Calculated properties

Calculations on Ti₃Ru₆AlSi₂ (Immm, #71) with r2SCAN yield a net spin moment of 0.00 μB/atom.
Calculations on spinel MgSc2Se4 (Fd-3m) with r²SCAN+rVV10 yield a net spin moment of 0.00 μB/atom.
With r²SCAN+rVV10, we obtain for CuGeSbTe (P-42₁m, #113) a net spin moment of 0.00 μB/atom.
With HSE06, we obtain for Rb3DySc2O6 (P63/mcm) (remark: 4f moments left out) a net spin moment of 0.00 μB/atom.
Calculations on Ti35N36 (P2/m) with r2SCAN yield a net spin moment of 0.00 μB/atom.
With r2SCAN, we obtain for Zr4MnBi2 (I4/mcm) a net spin moment of 0.00 μB/atom.
With r²SCAN+rVV10, we obtain for (H₃O)₂(N₂O₄)(NO₃)₂ (P-1, #2) a net spin moment of 0.00 μB/atom.
With r²SCAN+rVV10, we obtain for PtRh₂S₄ (C2/m, #12) a net spin moment of 0.00 μB/atom.
With r²SCAN+rVV10, we obtain for Ti3Al2N2 (R-3m) (remark: the magnetic order is undecided) a net spin moment of 0.09 μB/atom.
With r²SCAN+D4, we obtain for GeSb4Se4 (P-3m1) a net spin moment of 0.00 μB/atom.
With HSE06, we obtain for trirutile zinc antimonate a net spin moment of 0.00 μB/atom.
Calculations on LaSb₂Se (Cmcm, #63) with rev-vdW-DF2 yield a net spin moment of 0.00 μB/atom.
With SCAN, we obtain for ScAl₃C₃ (Pnma, #62) a net spin moment of 0.00 μB/atom.
Calculations on Ge₂Se₃ (Cmc2₁, #36) with r²SCAN+rVV10 yield a net spin moment of 0.00 μB/atom.
With r2SCAN, we obtain for Li3N (P6/mmm) a net spin moment of 0.00 μB/atom.
With r2SCAN, we obtain for ThFe₂Ga₂C (P4/mmm, #123) (remark: the magnetic order is undecided) a net spin moment of 0.70 μB/atom.
With r2SCAN, we obtain for Li₂Ga₂TiGeO₈ (P2₁2₁2₁, #19) a net spin moment of 0.00 μB/atom.
Calculations on RbAuTiO₃ (Imma, #74) with HSE06 yield a net spin moment of 0.00 μB/atom.
Calculations on KHfON (P4/nmm, #129) with r2SCAN yield a net spin moment of 0.00 μB/atom.
With r2SCAN, we obtain for NaCa₂Zn₂Ga₉ (Immm, #71) a net spin moment of 0.00 μB/atom.
With r2SCAN, we obtain for RaBe13 (Fm-3c) a net spin moment of 0.00 μB/atom.
Calculations on Cu₂Ni₂Mo₃O₁₂ (C2/c, #15) with r²SCAN+U yield a net spin moment of 0.00 μB/atom.
Calculations on Cu₃O₄ (P-1, #2) with r2SCAN (remark: the magnetic order is undecided) yield a net spin moment of 0.14 μB/atom.
With PBEsol, we obtain for Ti2Cr7FeAs6S2 (P-1) (remark: the magnetic order is undecided) a net spin moment of 0.09 μB/atom.
With r²SCAN+rVV10, we obtain for KPtCu (Imma) a net spin moment of 0.00 μB/atom.
With r²SCAN+U, we obtain for YBi3O6 (I-42m) a net spin moment of 0.00 μB/atom.
With HSE06, we obtain for Y₂Te₃O₁₂ (Pbcn, #60) a net spin moment of 0.00 μB/atom.
Calculations on BaLa₂Rh (R3m, #160) with r2SCAN (remark: the magnetic order is undecided) yield a net spin moment of 0.03 μB/atom.
With r2SCAN, we obtain for Ba₈Bi₃AsSe₂ (P1, #1) a net spin moment of 0.00 μB/atom.
Calculations on caesium chromate (Pnma, #62) with r2SCAN yield a net spin moment of 0.00 μB/atom.
With r²SCAN+U, we obtain for RbFeO₃ (Pnma, #62) a net spin moment of 0.00 μB/atom.
Calculations on PbMn₂O₆ (P-31m, #162) with r²SCAN+rVV10 yield a net spin moment of 0.00 μB/atom.